Computed values

r2SCAN predicts that ordered Cd₀.₅Zn₀.₅S in P3m1 (-1.5% equibiaxial strain in (0001)) has an energy relative to the unstrained cell of 3.651 meV/atom and a mean in-plane stress, positive in tension of -1.774 GPa.
GFN1-xTB (tight binding) predicts that intermetallic Ru₇Co in Amm2 (+0.5% strain applied along the [001] axis) has an energy relative to the unstrained cell of 0.361 meV/atom and a uniaxial stress, positive in tension of 1.566 GPa.
EAM (force field) gives ordered W₀.₅Mo₀.₅Co₃ in P6̄m2 (uniaxially strained by +2% along [0001], zero transverse strain) an energy relative to the unstrained cell of 4.562 meV/atom and a uniaxial stress, positive in tension of 5.769 GPa.
SevenNet-l3i5+D3(BJ) (machine-learned potential) gives ordered Ta₀.₅Nb₀.₅VO₅ in Amm2 (+3% (001) biaxial strain, out-of-plane dimension fixed) an energy relative to the unstrained cell of 15.80 meV/atom and a mean in-plane stress, positive in tension of 5.106 GPa.
EAM (force field) gives intermetallic Co₃Pd in R3̄m (-2% equibiaxial strain in (0001)) an energy relative to the unstrained cell of 10.43 meV/atom and a mean in-plane stress, positive in tension of -7.153 GPa.
PBEsol predicts that ordered In₀.₅Ga₀.₅N in P3m1 (+1% equibiaxial strain in (101̄0)) has an energy relative to the unstrained cell of 2.279 meV/atom and a mean in-plane stress, positive in tension of 2.865 GPa.
PBE predicts that Al2AsSb in P-4m2 (+2% biaxial strain in the (001) plane) has an energy relative to the unstrained cell of 5.742 meV/atom and a mean in-plane stress, positive in tension of 1.702 GPa.
Tersoff (force field) predicts that 3C-SiC in F-43m (+1.2% uniaxial strain along [001]) has an energy relative to the unstrained cell of 1.672 meV/atom and a uniaxial stress, positive in tension of 4.557 GPa.
LDA predicts that a freestanding sheet of PtSSe (under an in-plane biaxial strain of +2%) has an energy relative to the unstrained cell of 9.176 meV/atom and a mean in-plane stress, positive in tension of 2.003 N/m.
PBE predicts that ordered InGa₀.₅Al₀.₅O₃ in Cm (+3% (001) biaxial strain, out-of-plane dimension fixed) has an energy relative to the unstrained cell of 17.41 meV/atom and a mean in-plane stress, positive in tension of 7.421 GPa.
rigid-ion Morse (force field) gives chromia (Cr₂O₃) in R3̄c (-3% equibiaxial strain in (0001)) an energy relative to the unstrained cell of 23.48 meV/atom and a mean in-plane stress, positive in tension of -13.13 GPa.
PBEsol gives orthorhombic dicalcium silicide in Pnma (+3.6% shear, axes [100] and [010]) an energy relative to the unstrained cell of 3.877 meV/atom and a shear stress of 1.298 GPa.
PET-OMat-S (machine-learned potential) gives baddeleyite-type hafnium oxide (-3% equibiaxial strain in (001)) an energy relative to the unstrained cell of 27.36 meV/atom and a mean in-plane stress, positive in tension of -12.71 GPa.
PET-OMAD-S (machine-learned potential) predicts that ordered Ga₀.₅Al₀.₅P in R3m (+3% strain applied along the [11̄00] axis) has an energy relative to the unstrained cell of 6.591 meV/atom and a uniaxial stress, positive in tension of 3.504 GPa.
CHGNet 0.3.0 (machine-learned potential) predicts that Cd₃F₂Br₂Cl₂ in Fmmm (-0.5% strain applied along the [001] axis) has an energy relative to the unstrained cell of 0.107 meV/atom and a uniaxial stress, positive in tension of -0.204 GPa.
MACE-MPA-0+D3(BJ) (machine-learned potential) gives ordered InTe₀.₅Se₀.₅ in Cm (-1.6% strain applied along the [100] axis) an energy relative to the unstrained cell of 1.193 meV/atom and a uniaxial stress, positive in tension of -0.724 GPa.
PBEsol gives B20 CoSi in P213 (-1% uniaxial strain along [001]) an energy relative to the unstrained cell of 1.137 meV/atom and a uniaxial stress, positive in tension of -3.293 GPa.
MACE-MPA-0+D3(BJ) (machine-learned potential) predicts that ordered CdS₀.₅Se₀.₅ in P3m1 (+0.5% strain applied along the [0001] axis) has an energy relative to the unstrained cell of 0.130 meV/atom and a uniaxial stress, positive in tension of 0.307 GPa.
SevenNet-l3i5 (machine-learned potential) predicts that intermetallic Mn₂Fe₂PdNi₁₁ in Amm2 (+2% (100) biaxial strain, out-of-plane dimension fixed) has an energy relative to the unstrained cell of 10.27 meV/atom and a mean in-plane stress, positive in tension of 7.042 GPa.
PET-OMat-S (machine-learned potential) predicts that ordered Cd₀.₅Hg₀.₅S₀.₅Se₀.₅ in P3m1 (-1.5% strain applied along the [112̄0] axis) has an energy relative to the unstrained cell of 0.844 meV/atom and a uniaxial stress, positive in tension of -0.645 GPa.
GFN1-xTB (tight binding) gives the yttrium indium gallium nitride YIn₂Ga₉N₁₂ in P1 (+3% equibiaxial strain in (010)) an energy relative to the unstrained cell of 12.06 meV/atom and a mean in-plane stress, positive in tension of 4.696 GPa.
MACE-MPA-0+D3(BJ) (machine-learned potential) predicts that ordered W₀.₅Mo₀.₅S₂ in P6̄m2 (+2.4% equibiaxial strain in (0001)) has an energy relative to the unstrained cell of 20.22 meV/atom and a mean in-plane stress, positive in tension of 7.162 GPa.
PBE+D3 predicts that GeSSe in P3m1 (-2.4% equibiaxial strain in (0001)) has an energy relative to the unstrained cell of 11.19 meV/atom and a mean in-plane stress, positive in tension of -3.513 GPa.
PBEsol gives ordered Sn₀.₅Ge₀.₅O₂ in Cmmm (+1.5% shear, axes [010] and [001]) an energy relative to the unstrained cell of 0.543 meV/atom and a shear stress of 1.033 GPa.